formula & case & method & EA [eV] \\
\hline
Bi$_2$MgTe$_4$ & two-dimensional crystal & PBEsol+D3 & 4.2 \\